With r2SCAN meta-GGA, we obtain for the FeRu (210) surface [#221] a surface formation energy of 2.9 J/m^2.
With r2SCAN+rVV10, we obtain for the AuCsKPb₃RbSn (110) surface [#11] a surface formation energy of 0.3 J/m^2.
Calculations on the In₂MnRuSc₄ (001) surface [#123] with r2SCAN meta-GGA yield a surface formation energy of 1.3 J/m^2.
With r2SCAN+rVV10, we obtain for the Co₂Rh (101̄0) surface [#164] a surface formation energy of 2.6 J/m^2.
With r2SCAN meta-GGA, we obtain for the (21-30) surface of wurtzite BeTe [P63mc] a surface formation energy of 0.4 J/m^2.
Calculations on the AlFeMn (101) surface [#107] with r2SCAN meta-GGA yield a surface formation energy of 1.9 J/m^2.
With DFT (PBEsol), we obtain for the Ca₂CoN₂Ni (112) surface [#136] a surface formation energy of 1.4 J/m^2.
Calculations on the Fe₄Ir (001) surface [#87] with r2SCAN meta-GGA yield a surface formation energy of 2.7 J/m^2.
Calculations on the BiCuMn (001) surface [#129] with r2SCAN meta-GGA yield a surface formation energy of 0.3 J/m^2.
With r2SCAN meta-GGA, we obtain for the AgF₃H₂ (102̄) surface [#15] a surface formation energy of 0.2 J/m^2.
With r2SCAN meta-GGA, we obtain for the Co₃Fe (011) surface [#71] a surface formation energy of 2.8 J/m^2.
With r2SCAN meta-GGA, we obtain for the MgN₂Sn (001) surface [#33] (remark: may be polar) a surface formation energy of 2.2 J/m^2.